First-principles data

Calculations on an interstitial tantalum atom in hexagonal La2O3 (P-3m1) (best-case growth conditions for incorporation, μ_Ta = 0 eV with the elemental standard state as zero) with r²SCAN with HSE06 band edges (remark: a lower state may be missing; an unsure finite-size correction; not checked against measurements) yield a formation energy with Fermi level at valence band top (charge +5) of -12.48 eV, a formation energy with Fermi level at valence band top (charge +4) of -9.01 eV and a formation energy with Fermi level in mid gap of 0.73 eV.
Calculations on an interstitial carbon atom in CuAl2 (I4/mcm) (theta-phase crystal structure, 96 atomic sites per supercell) with r²SCAN (remark: not checked against measurements) yield a site preference energy (by which it's more stable than C off-centre on a vacant Al site, in the Al-rich limit) of 1.33 eV and a site preference energy (by which it's more stable than C off-centre on a vacant Cu site, in the Al-rich limit) of 1.42 eV.
Calculations on the gas-phase reaction MoH2Cp2 + HOSiH2OSiH2OH → MoH(OSiH2OSiH2OH)Cp2 + H2 (second reactant: a molecular model of a pair of neighbouring silanols; surface modeled: silica) with transition-state theory with Eckart tunneling on PW6B95-D3(BJ)//ωB97X-D3(BJ) (remark: not checked against measurements; a proton relay through the neighboring OH wasn't searched, and can be far lower) yield a log10 of the rate constant in cm³ molecule⁻¹ s⁻¹ (100 °C, high-pressure limit) of -35.7, a log10 of the rate constant in cm³ molecule⁻¹ s⁻¹ (200 °C, high-pressure limit) of -31.5, a log10 of the rate constant in cm³ molecule⁻¹ s⁻¹ (300 °C, high-pressure limit) of -28.8 and a log10 of the rate constant in cm³ molecule⁻¹ s⁻¹ (400 °C, high-pressure limit) of -26.8.
With detailed balance with unit sticking on r²SCAN+rVV10//rev-vdW-DF2, we obtain for the CH3NH2–TiSi2(131) adsorption system (Strukturbericht C54 substrate, Si/Ti termination, Miller indices in the a < b < c setting) (remark: the same calculation in rev-vdW-DF2 missed its lab check on binding energies) a log10 of the desorption rate constant in s⁻¹ (200 °C) of -1.4, a log10 of the desorption rate constant in s⁻¹ (300 °C) of 1.6 and a log10 of the desorption rate constant in s⁻¹ (400 °C) of 3.7.
With LAK + Boltzmann transport, we obtain for Al-terminated C15 Al2Y(100) with a flat, clean surface (single primitive cell in the surface plane, no lateral supercell) (remark: the same calculation in r2SCAN missed its lab check on pure metals) a diffuseness 1 - p of electron scattering (share of drift momentum lost, 0 if specular) of 0.394, an added resistivity times thickness per surface of a thick film (averaged over current directions) of 12.59 μΩ cm nm, an added resistivity times thickness per surface of a thick film (current along the less resistive of two perpendicular surface axes) of 11.25 μΩ cm nm, an added resistivity times thickness per surface of a thick film (current along the more resistive of two perpendicular surface axes) of 13.93 μΩ cm nm, a diffuseness 1 - p of electron scattering (share of drift momentum lost, 0 if specular) (before relaxation) of 0.403 and an added resistivity times thickness per surface of a thick film (if it were fully diffuse) of 31.97 μΩ cm nm.
Calculations on gaseous WCl5(OEt) (name: pentachloro(ethoxo)tungsten) with B2GP-PLYP-D3(BJ)//ωB97X-D3(BJ) (remark: not checked against measurements) yield a vertical ionization energy of 10.52 eV, a vertical electron affinity of 3.26 eV, an adiabatic electron affinity of 3.51 eV and an anion vertical detachment energy of 3.61 eV.
Calculations on the F_Al–N_i pair (with F off-center) in Al (Fm-3m) (108-atom host supercell, solutes separated by 2.46 Å, 2 host atoms adjacent to both, 3 aluminum atoms around F and 4 around N) with RPBE on rescaled r²SCAN geometries (remark: not checked against measurements; takes r2SCAN's k-mesh correction, which is too large for this functional; may include binding to the vacancy beside F; the interaction reaches far, so further shells and periodic images may matter) yield a binding energy (positive if they attract) of 0.253 eV.
Calculations on interstitial H near the interface of HfO2 on In-terminated InP(001) (0.1 Å into the amorphous HfO2 from interface 2, the lower cation-terminated (001) face of InP against HfO2, bonded to 1 O at charge +1, bonded to 1 O at charge -1) with HSE (remark: one site in one model; a metastable level; includes a wider rearrangement of the stack; the H stays a proton, with its electrons on the stack's own atoms; this method missed its lab check; includes rebonding) yield a vertical level above valence band of InP (charge -1 to 0) of 0.31 eV, a relaxation energy after the vertical transition (charge -1 to 0) of 0.79 eV and a mass-weighted displacement ΔQ between the charge states (0/-1) of 25.6 amu^½ Å.